ordered Ga0.5Al0.5As0.25Sb0.75 in P3m1, no. 156 by DFT-PBEsol → calculated VBM–CBM gap 0.00 eV
Ga7P5As2 in R3m by DFT-PBEsol → polycrystalline shear wave velocity 3.326 km/s, Debye temperature from elastic constants 399.3 K
SnZrSe4 in I-4, no. 82, on the lattice of SnGeSe4 by rev-vdW-DF2 (remark: doubtful: it relaxed to a cell whose proportions differ from the given one's by over 8%) → calculated VBM–CBM gap 0.75 eV
BaRhSiO6 in P312, no. 149 by SevenNet-l3i5 (machine-learned potential) → elastic stiffness constant C44 35.39 GPa, ν (Hill average) 0.343, polycrystalline longitudinal sound velocity 5.532 km/s, polycrystalline shear wave velocity 2.708 km/s, Debye temperature from elastic constants 374.4 K